DFT results

Compound  Symmetry  System  Functional  Remark  Result
ordered HgS₀.₂Te₀.₈  No. 160  substitutional Cl on the Te site (Cl_Te) (site 3 of 4), 25% Cl-doped  DFT (PBEsol)  -  electronic DOS in a window of about ±0.4 eV centered on the Fermi energy 0.206 states/eV per atom
TaMoSSe₃  No. 156  neutral S antisite on the Se site (S_Se) (site 1 of 3), simulation box of 24 atoms  DFT (PBE)  doubtful  electronic DOS in a window of about ±0.4 eV centered on the Fermi energy 0.351 states/eV per atom
WIrO₄  No. 65  -  DFT (PBEsol)  -  electronic DOS in a window of about ±0.4 eV centered on the Fermi energy 0.301 states/eV per atom
WVS2Se2  P-6m2  neutral Se vacancy, 24-atom cell  DFT-LDA  doubtful: the average over energy may be far from the value at the Fermi level itself, and can even change the other way  electronic DOS in a window of about ±0.4 eV centered on the Fermi energy 0.493 states/eV per atom
LaMn₂Si₂  No. 139  substitutional Sb on the Si site (Sb_Si), doped with 25% antimony and biaxially strained by -1.5% in the (001) plane  DFT (r2SCAN)  -  electronic DOS in a window of about ±0.4 eV centered on the Fermi energy 0.476 states/eV per atom; degree of spin polarisation around EF -17.02 %; total magnetization of the cell 8.306 μB; maximum spin magnetic moment on a single atom 2.282 μB
WCu5  P6322  -  DFT (PBEsol)  -  electronic DOS in a window of about ±0.4 eV centered on the Fermi energy 0.654 states/eV per atom
Pd2SiGe  Pmc21  -  DFT-LDA  -  electronic DOS in a window of about ±0.4 eV centered on the Fermi energy 0.272 states/eV per atom
NiRu3Si8  Pm-3m  -  DFT (PBE)  doubtful  electronic DOS in a window of about ±0.4 eV centered on the Fermi energy 0.492 states/eV per atom
ordered NbAs₀.₃₇₅P₀.₆₂₅  No. 8  neutral P antisite on the Nb site (P_Nb) (site 7 of 8), simulation box of 32 atoms  DFT (PBEsol)  -  electronic DOS in a window of about ±0.4 eV centered on the Fermi energy 0.367 states/eV per atom
HfNbAlC  No. 164  substitutional Sc on the Hf site (Sc_Hf), 25% Sc-doped  DFT (PBE)  -  electronic DOS in a window of about ±0.4 eV centered on the Fermi energy 0.408 states/eV per atom
In₃P₂As  No. 164  substitutional Se on the P site (Se_P), 1 in every 8 substituted  DFT (PBEsol)  -  electronic DOS in a window of about ±0.4 eV centered on the Fermi energy 0.405 states/eV per atom
NbW₃Ti₂C₆  No. 12  -  DFT (PBEsol)  -  electronic DOS in a window of about ±0.4 eV centered on the Fermi energy 0.357 states/eV per atom
PtNi₂  No. 71  neutral Pt vacancy (V_Pt), simulation box of 27 atoms  r2SCAN+rVV10  -  electronic DOS in a window of about ±0.4 eV centered on the Fermi energy 0.959 states/eV per atom; degree of spin polarisation around EF -67.30 %; total magnetization of the cell 17.55 μB; maximum spin magnetic moment on a single atom 0.942 μB
WHfS2Se2  P3m1  Bi substituting for Hf, 1 in 4  rev-vdW-DF2  -  electronic DOS in a window of about ±0.4 eV centered on the Fermi energy 0.223 states/eV per atom
ZrTiSe₂S₂  No. 156  -  PBE+D3(BJ)  -  electronic DOS in a window of about ±0.4 eV centered on the Fermi energy 0.239 states/eV per atom
Pb₅Sb  No. 155  neutral Pb antisite on the Sb site (Pb_Sb), simulation box of 24 atoms  DFT (PBEsol)  -  electronic DOS in a window of about ±0.4 eV centered on the Fermi energy 0.546 states/eV per atom